* AuAlSe2 in P6_3/mmc, hexagonal: SevenNet-0 (machine-learned potential) lowest optical phonon at the zone centre (negative if imaginary) 17.76 cm⁻¹
* rutile (titanium(IV) oxide), (001)-plane biaxial strain: +2.4%, cell clamped out of plane: PBEsol lowest optical phonon at the zone centre (negative if imaginary) -129.3 cm⁻¹, mean electronic relative permittivity 7.896, long-wavelength refractive index (mean over directions) 2.810 [experiment: unstrained TiO2 (rutile, P42/mnm): electronic permittivity = 7, refractive index = 2.903 (at 589 nm, higher of two principal indices)]